Compound & Symmetry & System & Method & Result \\
\hline
BaAuGe & P63/mmc, No. 194 & - & PET-MAD-S 1.6 (machine-learned potential) & formation energy -0.8 eV/atom \\
Hf2SnS2Se4 & P3m1, No. 156 & -1% uniaxial deformation along [11-20] & rVV10 & energy relative to the unstrained cell 0.846 meV/atom; uniaxial stress, positive in tension -1.087 GPa \\
Na2LaO6I & R-3 & +1% biaxial strain in the (11-20) plane & DFT-LDA & calculated band gap 2.3 eV \\
SrSnF6 & P312 & - & DFT-LDA & mean electron effective mass 0.68 m_e \\